First-principles data

compound & symmetry & method & remark & net magnetic moment μ [μB per atom] \\
\hline
Nb3InBi & Cmce, #64 & r²SCAN+rVV10 & - & 0.00 \\
Cu5Cr2TiO8 & C2/m, #12 & r²SCAN+U & the magnetic order is undecided & 0.00 \\